DFT results

Task: estimate the r2SCAN result for a V_Na^{0} center in K3NaZn2Sn2 [Pm] (32-atom simulation cell) (remark: doubtful: the moment doesn't fit the electron count, so bands are partly filled on this k-mesh).
Answer: net μ_spin per cell 0.750 μB and largest single-site spin moment (m_max) 0.110 μB

Task: estimate the PBEsol result for Ba substituting for Rb (site 1 of 2) in Rb2InBiBr6 [R3] (1 in 6) (remark: doubtful: the moment doesn't fit the electron count, so bands are partly filled on this k-mesh).
Answer: net μ_spin per cell 0.556 μB and largest single-site spin moment (m_max) 0.179 μB

Q: What does r2SCAN give for a V_Sn^{0} center in Sn2Ge3SiN8 [Imm2] (28-atom simulation cell)?
A: The net μ_spin per cell is 4 μB.

Q: What does r2SCAN+D3(BJ) give for Hf substituting for La in Rb3LaCl6 [R-3] (1 in 4)?
A: The net μ_spin per cell is 1 μB and the largest single-site spin moment (m_max) is 0.561 μB.

Task: estimate the PBEsol+SOC result for Re at the Se position (site 1 of 2) in ε-indium monoselenide (1 in 16) (remark: doubtful: the moment doesn't fit the electron count, so bands are partly filled on this k-mesh).
Answer: net μ_spin per cell 2.843 μB, largest single-site spin moment (m_max) 2.263 μB and largest absolute orbital contribution to an atom's magnetic moment 0.383 μB

Q: What does HSE03 give for Mn4BeSn7 [Imm2] (far configuration) (remark: doubtful)?
A: The net μ_spin per cell is 26.64 μB.

Task: estimate the PBEsol+SOC result for a Sn_P center in CrVO4-type AlPO4 (1/8 substitution).
Answer: net μ_spin per cell 1 μB, largest single-site spin moment (m_max) 0.262 μB and largest absolute orbital contribution to an atom's magnetic moment 0.001 μB

Q: What does LDA give for a Te_I center in Bi2Se2ClI [P3m1] (1/4 substitution) (remark: doubtful)?
A: The net μ_spin per cell is 0.493 μB and the largest single-site spin moment (m_max) is 0.113 μB.

Q: What does r2SCAN give for a Co_Al center in RuAl2 [I4/mmm] (1/32 substitution) (remark: doubtful: the moment doesn't fit the electron count, so bands are partly filled on this k-mesh)?
A: The net μ_spin per cell is 0.694 μB and the largest single-site spin moment (m_max) is 1.459 μB.

Q: What does r2SCAN give for Mn3Al8CdSi [Cm] (far pair) (remark: doubtful: the moment doesn't fit the electron count, so bands are partly filled on this k-mesh)?
A: The net μ_spin per cell is 10.64 μB and the largest single-site spin moment (m_max) is 2.180 μB.

Q: What does PBEsol give for a Ni_Al center in delafossite AgAlO2 [R-3m] (1/7 substitution)?
A: The net μ_spin per cell is 1.001 μB and the largest single-site spin moment (m_max) is 0.759 μB.

Task: estimate the HISS result for a Cr_Pd^{0} center (site 4 of 5) in CrPd14Te [P4/mmm] (32-atom simulation cell).
Answer: net μ_spin per cell 9.251 μB and largest single-site spin moment (m_max) 3.679 μB

Task: estimate the r2SCAN result for a Mg_Al center in AlNbO4 [P2/c] (1/8 substitution).
Answer: net μ_spin per cell 0.999 μB and largest single-site spin moment (m_max) 0.062 μB

Task: estimate the PBEsol result for a C_N center in Zn2NBr [Pna21] (1/8 substitution).
Answer: net μ_spin per cell 1 μB and largest single-site spin moment (m_max) 0.383 μB

Q: What does TM give for a Ta_Mo center in MgMoF6 [R-3] (1/4 substitution)?
A: The net μ_spin per cell is 7 μB and the largest single-site spin moment (m_max) is 1.981 μB.

Task: estimate the r2SCAN result for a Ni_Li center in LiCaSb [Pnma] (1/8 substitution) (remark: doubtful).
Answer: net μ_spin per cell 1 μB

Q: What does PBEsol give for a Fr_i^{0} center in Fr4AuCl3 [Cmmm] (32-atom simulation cell) (remark: doubtful)?
A: The net μ_spin per cell is 0.500 μB and the largest single-site spin moment (m_max) is 0.029 μB.

Task: estimate the PBEsol result for a Sc_Ca center in CaAl2O4 [P21/m] (1/4 substitution).
Answer: net μ_spin per cell 1 μB and largest single-site spin moment (m_max) 0.493 μB

Task: estimate the r2SCAN result for MnB [I41/amd].
Answer: net μ_spin per cell 35.13 μB and largest single-site spin moment (m_max) 2.337 μB

Task: estimate the r2SCAN result for a neutral Ga vacancy (6-fold site) in Mg2Ga3AlO8 [C2/m] (28-atom cell).
Answer: net μ_spin per cell 3 μB and largest single-site spin moment (m_max) 0.576 μB

Task: estimate the r2SCAN result for a V_Ca^{0} center in a sheet of CaO4Cl2 (28-atom simulation cell).
Answer: net μ_spin per cell 2 μB and largest single-site spin moment (m_max) 0.078 μB

Q: What does r2SCAN+D3(BJ) give for a Zr_In center (4-fold site) in In3AlSe6 [Cm] (1/12 substitution) (remark: doubtful)?
A: The net μ_spin per cell is 0.375 μB and the largest single-site spin moment (m_max) is 0.067 μB.

Task: estimate the r2SCAN result for a C_N center in ADP (H6PNO4) [I-42d] (1/4 substitution).
Answer: net μ_spin per cell 1.001 μB and largest single-site spin moment (m_max) 0.217 μB

Q: What does r2SCAN give for a Zn_Co center (next to 9 Co and 3 Ir) in IrCo5 [P-62m] (1/30 substitution) (remark: doubtful)?
A: The net μ_spin per cell is 56.13 μB.

Task: estimate the LDA+U result for an As_Si center in MgSiO3 ilmenite (1/8 substitution).
Answer: net μ_spin per cell 0.999 μB and largest single-site spin moment (m_max) 0.257 μB

Task: estimate the WC result for a C_P center (site 1 of 3) in Ga6Al2N5P3 [Pm] (1/6 substitution) (remark: doubtful).
Answer: net μ_spin per cell 0.105 μB and largest single-site spin moment (m_max) 0.048 μB

Task: estimate the r2SCAN result for Ti substituting for Ba (9-fold site) in orthorhombic BaSi2 [Pnma] (1 in 8).
Answer: net μ_spin per cell 2 μB and largest single-site spin moment (m_max) 1.545 μB

Task: estimate the r2SCAN result for a V_Hf^{0} center (site 1 of 3) in Hf2TiN2O3 [Amm2] (48-atom simulation cell) (remark: doubtful: two programs disagree under PBEsol).
Answer: net μ_spin per cell 4 μB and largest single-site spin moment (m_max) 1.450 μB

Q: What does r2SCAN50 give for a Ge_Bi center in FrRb2Au3Bi2 [R-3m] (1/8 substitution)?
A: The net μ_spin per cell is 1 μB and the largest single-site spin moment (m_max) is 0.242 μB.

Task: estimate the r2SCAN result for a V_Al^{0} center (next to 1 As and 3 P) in InAlPAs [Cm] (36-atom simulation cell) (remark: doubtful: the moment doesn't fit the electron count, so bands are partly filled on this k-mesh).
Answer: net μ_spin per cell 1.501 μB and largest single-site spin moment (m_max) 0.299 μB

Task: estimate the r2SCAN result for a Zn_Mn center in Sr3MnN3 [Cmcm] (1/4 substitution).
Answer: net μ_spin per cell 2.998 μB and largest single-site spin moment (m_max) 1.671 μB

Task: estimate the OFR2 result for a Mg_Si center in 3C-SiC (1/27 substitution).
Answer: net μ_spin per cell 2 μB and largest single-site spin moment (m_max) 0.176 μB